Simulation summary

PBEsol ΔSCF on r²SCAN geometries predicts that Si on In's site next to Zn on In's site in bixbyite In2O3 (Ia-3) (charge 0, on the In site with 6 O at 2.13 to 2.23 Å, atom: O with 1 Si at 1.65 Å and 2 In at 2.33 Å, 1.7 Å from the defect) (remark: such values missed their lab check) has an O 1s core-level shift relative to the perfect crystal of 0.07 eV.

HSE06 ΔSCF predicts that an O atom (bonded to 3 Ga at 1.89 to 1.93 Å; 2.5 Å from the defect's centre; 6.1 Å into the β-Ga2O3 from the other interface) at an O vacancy (charge +2; 6.0 Å into the β-Ga2O3 from the interface) in a stack of amorphous-Al₂O₃/β-Ga₂O₃(2̄01) stack (remark: atoms' shifts narrowly missed their lab check; one small model of the interface; the glass has partly ordered) has a core-level O 1s binding-energy shift relative to the mean line inside the β-Ga₂O₃ without the defect of 0.87 eV.

HSE06 ΔSCF on r²SCAN+rVV10 geometries gives an O atom (in C3H7O2V; bonded to C and V; accepting an H bond from O) of the adsorbed product of the step O-VO(OiPr)2* + H → O-VO(OiPr)* + iPrOH (earlier: VO(OiPr)3 binds at O-H and loses OiPr as iPrOH) on α-cristobalite SiO2(101) with 4.9 single silanols per nm² (coverage 0.61 per nm²) (remark: not checked against measurements; the product may have lower forms) a core-level O 1s binding-energy shift (relative to O bonded to C and V in gaseous VO(OiPr)3) of -0.41 eV.

r²SCAN ΔSCF on HSE06 geometries predicts that an O atom (bonded to 2 Zn at 1.97 to 2.29 Å and 2 In at 2.14 to 2.21 Å; 2.6 Å from the defect's centre; 3.2 Å into the amorphous In3GaZn2O8 from the interface) at an O vacancy (charge 0; 5.2 Å into the amorphous In3GaZn2O8 from the interface) in a stack of amorphous Al₂O₃/amorphous In₃GaZn₂O₈ heterostructure (remark: atoms' shifts narrowly missed their lab check; one small model of the interface) has a ΔBE(O 1s) vs. the interior mean of defect-free amorphous In₃GaZn₂O₈ of -0.24 eV.

r²SCAN ΔSCF gives an O atom (neighbours Ga at 1.81 Å (which has 4 O), In at 2.14 Å (6 O), In at 2.21 Å (5 O); 3.12 Å from the defect) at an O vacancy (charge 0; the missing O was bonded to 1 In, 1 Ga and 2 Zn; nearest metals Ga at 1.7 Å, Zn at 2.0 Å, In at 2.4 Å, Zn at 2.5 Å and Ga at 3.2 Å) in amorphous In-Ga-Zn oxide (In:Ga:Zn = 3:2:1) (remark: not checked against measurements; a learned potential made the glass) an O 1s XPS binding energy shift vs. the mean over O atoms in the defect-free film of -0.20 eV.

r²SCAN ΔSCF on HSE06 geometries gives an O atom (bonded to 3 Al at 1.78 to 2.08 Å; 1.9 Å from the defect's centre; 2.5 Å into the amorphous Al2O3 from the interface at the C face (000-1) of 4H-SiC) at an O vacancy (charge +2; 2.1 Å into the amorphous Al2O3 from the interface at the C face (000-1) of 4H-SiC) in a stack of Al₂O₃/4H-SiC(0001) stack (remark: atoms' shifts narrowly missed their lab check; one small model of the interface; includes a wider rearrangement of the stack) an O 1s core-level shift relative to the same atom in the defect-free structure of 0.95 eV.

PBEsol ΔSCF on HSE06 geometries predicts that an O atom (bonded to 2 Al at 1.79 to 1.98 Å and 1 Zr at 2.04 Å; 4.8 Å from the defect's centre; 0.2 Å into the amorphous Al2O3 from the interface) at an O vacancy (charge 0; 0.9 Å into the amorphous Al2O3 from the interface) in a stack of amorphous ZrO₂/amorphous Al₂O₃ heterostructure (remark: atoms' shifts narrowly missed their lab check; one small model of the interface; includes a wider rearrangement of the stack; includes this model's interface dipole) has a ΔBE(O 1s) vs. the interior mean of defect-free amorphous ZrO₂ of 0.31 eV, an initial-state part of ΔEB(O 1s) w.r.t. the mean EB of interior sites in amorphous ZrO₂ with the defect absent of -0.26 eV and a final-state shift ΔEFS(O 1s) vs. the mean line inside a-ZrO₂ without the defect of 0.57 eV.

r²SCAN ΔSCF predicts that an O atom (of a hydroxyl; neighbours In at 2.19 Å (which has 6 O), In at 2.22 Å (6 O); H at 0.974 Å; 0.97 Å from the defect) at interstitial H (charge -1; as a hydroxyl; nearest metals Zn at 2.6 Å, Zn at 2.6 Å, In at 2.7 Å, In at 2.7 Å and Zn at 3.0 Å) in amorphous ternary oxide containing indium and zinc in a mole ratio of 1 to 1 (remark: a learned potential made the glass; it may ionize in a larger cell; metals trap two of the electrons, and in HSE06 such forms are almost never as stable as charge +1; includes a lasting rearrangement of the glass; without the cell's charged background, about 0.2 eV higher per unit of positive charge) has an O 1s XPS binding energy shift vs. the mean over O atoms in the defect-free film of 0.85 eV.

LAK ΔSCF on r²SCAN geometries predicts that an O atom (neighbours Ga at 1.80 Å (which has 4 O), Ga at 1.86 Å (4 O), Zn at 2.05 Å (5 O); 3.01 Å from the defect) at an O vacancy (charge 0; the missing O was bonded to 1 In and 2 Ga; nearest metals Ga at 1.8 Å, In at 1.8 Å, Ga at 2.8 Å, Ga at 3.3 Å and Zn at 3.3 Å) in In-Ga-Zn oxide (amorphous, 1:3:2 metal atomic ratio) (remark: not checked against measurements; a learned potential made the glass) has an O 1s XPS binding energy shift vs. the mean over O atoms in the defect-free film of -0.86 eV.

LAK ΔSCF on r²SCAN geometries gives an O atom (neighbours Ga at 1.81 Å (which has 5 O), Zn at 1.93 Å (4 O), In at 2.15 Å (5 O); 2.72 Å from the defect) at an O vacancy holding two H (charge 0; as two H on metals; the missing O was bonded to 2 In, 1 Ga and 1 Zn; nearest metals Zn at 2.1 Å, In at 2.2 Å, Ga at 2.3 Å, In at 2.4 Å and In at 3.3 Å) in In-Ga-Zn oxide (amorphous, 1:2:1 metal atomic ratio) (remark: not checked against measurements; a learned potential made the glass) an O 1s XPS binding energy shift vs. the mean over O atoms in the defect-free film of -0.60 eV.

HSE06 ΔSCF on HSE06+D3(BJ) geometries predicts that an O atom (bonded to 3 Hf at 1.98 to 2.24 Å; 2.0 Å from the defect's centre; 1.4 Å into the amorphous HfO2 from the interface) at an O vacancy (charge +2; 1.5 Å into the amorphous HfO2 from the interface) in a stack of monolayer WSe₂ capped with amorphous HfO₂ (remark: atoms' shifts narrowly missed their lab check; one small model of the interface; includes a wider rearrangement of the stack) has a ΔBE(O 1s) vs. the interior mean of defect-free amorphous HfO₂ of 0.35 eV.

HSE06 ΔSCF on r²SCAN geometries predicts that an O atom (of a hydroxyl; neighbours Ga at 1.94 Å (which has 5 O), In at 2.36 Å (6 O); H at 0.968 Å; 0.97 Å from the defect) at interstitial H (charge -1; as a hydroxyl; nearest metals Ga at 2.4 Å, Ga at 2.7 Å, In at 2.8 Å, In at 3.0 Å and Ga at 3.1 Å) in amorphous In-Ga-Zn oxide (In:Ga:Zn = 1:4:1) (remark: a learned potential made the glass; metals trap two of the electrons, and in HSE06 such forms are almost never as stable as charge +1; without the cell's charged background, about 0.2 eV higher per unit of positive charge) has an O 1s XPS binding energy shift vs. the mean over O atoms in the defect-free film of 1.25 eV.

r²SCAN ΔSCF on HSE06 geometries predicts that an added O atom (bonded to 4 Ga at 2.00 to 2.09 Å; 1.3 Å into the GaN from the interface at the Ga face (0001) of GaN) at an N vacancy with added O (charge +1; 1.3 Å into the GaN from the interface at the Ga face (0001) of GaN) in a stack of SiO₂ on polar GaN surfaces (remark: atoms' shifts narrowly missed their lab check; one small model of the interface; includes this model's interface dipole) has a ΔBE(O 1s) vs. the interior mean of defect-free amorphous SiO₂ of 0.58 eV.

HSE06 ΔSCF on r²SCAN geometries predicts that an O atom (neighbours Zn at 1.89 Å (which has 4 O), Zn at 1.95 Å (4 O), Zn at 1.98 Å (4 O), Zn at 2.05 Å (4 O); 3.9 Å from the defect) at an O vacancy (charge +2; the missing O was bonded to 2 In and 2 Zn; nearest metals In at 2.2 Å, Zn at 2.2 Å, In at 2.4 Å, Zn at 2.5 Å and Zn at 3.2 Å) in amorphous ternary oxide containing indium and zinc in a mole ratio of 1 to 5 (remark: not checked against measurements; a learned potential made the glass; the structure isn't a minimum in HSE06; without the cell's charged background, about 0.2 eV higher per unit of positive charge) has an O 1s XPS binding energy shift vs. the mean over O atoms in the defect-free film of 0.06 eV.

HSE06 ΔSCF on r²SCAN geometries predicts that the Ti_Si-O_C complex in 4H-SiC (P6₃mc) (4H polytype, charge +2, on the C site with 4 Si at 1.88 to 1.90 Å and the Si site with 4 C at 1.88 to 1.89 Å, atom: O with 3 Si at 1.95 to 1.97 Å and 1 Ti at 2.05 Å, part of the defect) (remark: such values missed their lab check) has an O 1s BE shift referenced to the oxygen-on-carbon defect with charge +2 of 0.07 eV.

HSE06 ΔSCF on r²SCAN geometries gives an O atom (neighbours Ga at 1.89 Å (which has 4 O), Ga at 1.95 Å (5 O), In at 2.11 Å (6 O)) in amorphous ternary oxide containing indium and gallium in a mole ratio of 2 to 1 (defect-free, melt-quenched sample 8) (remark: not checked against measurements; a learned potential made the glass) an O 1s XPS binding energy shift vs. the mean over O atoms in the defect-free film of 0.40 eV.

r²SCAN ΔSCF on HSE06 geometries predicts that an O atom (bonded to 1 N at 1.50 Å and 2 Si at 1.71 to 1.77 Å; bonded to the added N; 1.4 Å into the amorphous SiO2 from the interface) at an O vacancy with added N (charge +1; 1.6 Å into the amorphous SiO2 from the interface) in a stack of model 2 of an amorphous SiO₂ film on amorphous InGaZnO₄ (remark: atoms' shifts narrowly missed their lab check; one small model of the interface) has an O 1s core-level shift relative to the same atom in the defect-free structure of 2.74 eV.

PBEsol ΔSCF on r²SCAN+rVV10 geometries gives a surface O atom (bonded to 2 H and 2 La; donating an H bond to O; 0.2 Å below the adsorbate-free surface's top heavy atom) beside reacted Cl2 (split into 2 × Cl (on La)) on (0001)-oriented hexagonal La₂O₃ with a hydroxylated surface carrying 10.0 OH sites per nm² (surface coverage 0.83 nm⁻²) (remark: its lab check passed, but had no case like this; one of several forms of this termination; the surface is metastable, as it has a lower form; the substrate's O line converged slowly; other products may be lower; a little less sure, as it converged slowly) an O 1s binding energy shift relative to the substrate peak of 4.48 eV.

PBEsol ΔSCF on HSE06 geometries gives an O atom (bonded to 2 Si at 1.62 to 1.64 Å with an angle of 131°; 2.5 Å from the defect's centre; 2.9 Å into the amorphous SiO2 from the interface) at an O vacancy (charge 0; 2.7 Å into the amorphous SiO2 from the interface) in a stack of SiO₂-on-Si(001) system compressed by 1.5% along both in-plane axes (remark: atoms' shifts narrowly missed their lab check; one small model of the interface) a ΔBE(O 1s) vs. the interior mean of defect-free amorphous SiO₂ of -0.53 eV, an initial-state part of ΔEB(O 1s) w.r.t. the mean EB of interior sites in amorphous SiO₂ with the defect absent of -0.12 eV and a final-state shift ΔEFS(O 1s) vs. the mean line inside a-SiO₂ without the defect of -0.41 eV.

HSE06 ΔSCF gives an O atom (bonded to 2 Si at 1.64 Å with an angle of 166°; 2.2 Å from the defect's centre; 0.4 Å into the amorphous Si4O5N2 from the interface) at an N vacancy (charge 0; spin moment 1 μB; 0.4 Å into the amorphous Si4O5N2 from the interface) in a stack of Si₄O₅N₂/Si(001) stack (remark: atoms' shifts narrowly missed their lab check; one small model of the interface; the mean of any spin-split line) an O 1s core-level shift relative to the same atom in the defect-free structure of -0.06 eV.

PBEsol ΔSCF on HSE06 geometries predicts that an O atom (bonded to 4 Hf at 2.14 to 2.31 Å; 2.3 Å from the defect's centre; 5.2 Å into the monoclinic HfO2 from the interface) at an O vacancy (charge +1; spin moment 1 μB; 5.9 Å into the monoclinic HfO2 from the interface) in a stack of monoclinic HfO2(001) on amorphous SiO2 (remark: atoms' shifts narrowly missed their lab check; one small model of the interface; the mean of any spin-split line) has an O 1s core-level shift relative to the same atom in the defect-free structure of 0.41 eV.

RPBE ΔSCF on r²SCAN+rVV10 geometries gives an O atom (in Cl2OW; bonded to W, and to Rh of the surface) of reacted WOCl4 (split into Cl2OW (on Rh) and 2 × Cl (on Rh)) on clean Rh(111) (surface coverage 1.01 nm⁻²) (remark: not checked against measurements; other products may be lower) an O 1s binding energy shift relative to O bonded to W in gas-phase WOCl₄ (work function of the adsorbate-free surface added) of -3.37 eV.

r²SCAN ΔSCF gives an O atom (neighbours Ga at 1.84 Å (which has 4 O), Ga at 1.85 Å (4 O), Ga at 1.97 Å (5 O); 2.57 Å from the defect) at an O vacancy holding one H (charge +1; as H on metal; the missing O was bonded to 3 Ga; nearest metals Ga at 2.0 Å, Ga at 2.1 Å, Ga at 2.2 Å, In at 3.5 Å and In at 3.7 Å) in amorphous ternary oxide containing indium and gallium in a mole ratio of 1 to 5 (remark: not checked against measurements; a learned potential made the glass; without the cell's charged background, about 0.2 eV higher per unit of positive charge) an O 1s XPS binding energy shift vs. the mean over O atoms in the defect-free film of 0.58 eV.

HSE06 ΔSCF gives an O atom (bonded to 2 Al at 1.80 to 1.87 Å and 1 Ga at 1.84 Å; 2.9 Å from the defect's centre; 0.7 Å into the amorphous Al2O3 from the interface at the Ga face (0001) of GaN) at an O vacancy with added 2 H (charge 0; 0.7 Å into the amorphous Al2O3 from the interface at the Ga face (0001) of GaN) in a stack of Al₂O₃/GaN(0001) (remark: atoms' shifts narrowly missed their lab check; one small model of the interface; the glass has partly ordered) a ΔBE(O 1s) vs. the interior mean of defect-free amorphous Al₂O₃ of -0.89 eV.

r²SCAN ΔSCF on r²SCAN+rVV10 geometries gives an O atom (bonded to H and C, and to Ga of the surface; donating an H bond to O) of intact adsorbed hexafluoroacetylacetone (enol) on bare β-Ga2O3(010) (coverage 0.73 per nm²) (remark: not checked against measurements; the surface is metastable, as it has a lower form; at best metastable, as a reacted form is lower; a bond of the surface opens) a ΔEB(O 1s) relative to O bonded to H and C in the free Hhfac molecule of -0.92 eV, an initial-state part of the O 1s shift (relative to O bonded to H and C in gaseous Hhfac) of 0.47 eV and a final-state (screening) part of the O 1s shift (relative to O bonded to H and C in gaseous Hhfac) of -1.39 eV.

PBEsol ΔSCF on HSE06 geometries predicts that an O atom (bonded to 1 Ga at 1.86 Å, 2 Zn at 1.99 to 2.11 Å and 1 Hf at 2.31 Å; 2.9 Å from the defect's centre; 0.8 Å into the amorphous InGaZn4O7 from the interface) at an O vacancy with 2 N in place of 2 O beside it (charge +2; 0.8 Å into the amorphous InGaZn4O7 from the interface) in a stack of amorphous HfO₂/amorphous InGaZn₄O₇ heterostructure (remark: atoms' shifts narrowly missed their lab check; one small model of the interface; includes a wider rearrangement of the stack; atoms move off their sites) has a ΔBE(O 1s) vs. the interior mean of defect-free amorphous InGaZn₄O₇ of 0.15 eV, an initial-state part of ΔEB(O 1s) w.r.t. the mean EB of interior sites in amorphous InGaZn₄O₇ with the defect absent of 0.01 eV and a final-state shift ΔEFS(O 1s) vs. the mean line inside a-InGaZn₄O₇ without the defect of 0.14 eV.

LAK ΔSCF on r²SCAN geometries predicts that an O atom (neighbours Zn at 1.94 Å (which has 5 O), In at 2.10 Å (6 O), In at 2.14 Å (6 O), In at 2.28 Å (5 O)) in amorphous ternary oxide containing indium and zinc in a mole ratio of 1 to 2 (defect-free, melt-quenched sample 5) (remark: not checked against measurements; a learned potential made the glass) has an O 1s XPS binding energy shift vs. the mean over O atoms in the defect-free film of -0.22 eV.

r²SCAN ΔSCF on r²SCAN+rVV10 geometries predicts that an O atom (in C6H15O3Si; bonded to C and Si, and to Hf of the surface) of reacted Si(OEt)4 (split into C6H15O3Si (on Hf and O) and C2H5O (on Hf)) on fluorinated monoclinic HfO2(001), with 7.6 bridging F per nm² (coverage 0.95 per nm²) (remark: not checked against measurements; one of several forms of this termination; the surface is metastable, as it has a lower form; other products may be lower) has a ΔEB(O 1s) relative to O bound to C and Si in gaseous Si(OC₂H₅)₄ of 1.05 eV, an initial-state part of the O 1s shift (relative to O bonded to C and Si in gaseous Si(OEt)4) of 2.44 eV and a final-state (screening) part of the O 1s shift (relative to O bonded to C and Si in gaseous Si(OEt)4) of -1.39 eV.

RPBE ΔSCF on r²SCAN+rVV10 geometries gives an O atom (in ClMoO2; bonded to Mo, and to Ni of the surface) of reacted MoO2Cl2 (split into ClMoO2 (on Ni) and Cl (on Ni)) on clean Ni(111) (surface coverage 1.20 nm⁻²) (remark: not checked against measurements; other products may be lower) an O 1s binding energy shift relative to O bonded to Mo in gas-phase MoO₂Cl₂ (work function of the adsorbate-free surface added) of -3.27 eV.

r²SCAN ΔSCF predicts that an O atom (neighbours Ga at 1.80 Å (which has 4 O), Ga at 1.92 Å (4 O), In at 2.22 Å (6 O); 3.12 Å from the defect) at an O vacancy (charge 0; the missing O was bonded to 3 Ga; nearest metals Ga at 1.5 Å, Ga at 1.6 Å, Ga at 2.6 Å, In at 3.1 Å and Ga at 3.4 Å) in amorphous In-Ga oxide (In:Ga = 1:2) (remark: not checked against measurements; a learned potential made the glass) has an O 1s XPS binding energy shift vs. the mean over O atoms in the defect-free film of -0.05 eV.

LAK ΔSCF on r²SCAN geometries predicts that an O atom (bonded to 3 Ti at 2.06 to 2.54 Å and 2 Hf at 2.17 to 2.27 Å; 2.6 Å from the defect's centre; 1.5 Å outside the electrode's outer plane that the polarization points away from) at interstitial H (1.8 Å into the orthorhombic Hf0.5Zr0.5O2 from the electrode's outer plane that the polarization points away from) in a stack of orthorhombic Hf0.5Zr0.5O2 between TiN(111) electrodes (remark: atoms' shifts narrowly missed their lab check; one small model of the interface; the stack's own moments are left out; the shift's zero is unsure by a few tenths of an eV) has an O 1s BE shift with respect to the mean pristine orthorhombic Hf₀.₅Zr₀.₅O₂ line between 3 and 5.5 Å from the metal of -0.38 eV.

HSE06 ΔSCF gives an O atom (bonded to 2 Al at 1.67 to 1.68 Å with an angle of 159°; 2.4 Å into the amorphous Al2O3 from the interface) in a stack of orthorhombic HfO2(100) on amorphous Al2O3 (remark: atoms' shifts narrowly missed their lab check; one small model of the interface) an O 1s binding energy shift relative to the average inside the amorphous Al₂O₃ of -1.19 eV.